Computed values

At the r²SCAN level, Ba on the La site in LaScB2O6 (space group R-3) (1 in 4) shows an a-axis lattice constant of 5.014 Å, a lattice parameter c of 16.65 Å, an average distance from the dopant site to its 6 nearest neighbors of 2.644 Å and a relative change in volume per atom of 2.267 %. According to r²SCAN, Li substituting for Ag (site 6 of 6) in Ag2Cu (space group P3m1) (1 in 24) has an a-axis lattice constant of 2.818 Å, a lattice parameter c of 20.14 Å, an average distance from the dopant site to its 12 nearest neighbors of 2.788 Å and a relative change in volume per atom of -0.607 %. According to r²SCAN, Ga on the Zn site (site 1 of 5) in intermetallic CuZn15 (space group P-6m2) (1 in 45) has an a-axis lattice constant of 5.377 Å, a lattice parameter c of 8.877 Å, an average distance from the dopant site to its 12 nearest neighbors of 2.738 Å and a relative change in volume per atom of 0.634 %. According to r²SCAN, CdHg3ZnS5 (space group Cm) has an a-axis lattice constant of 7.093 Å, a b-axis lattice constant of 4.094 Å and a lattice parameter c of 17.07 Å.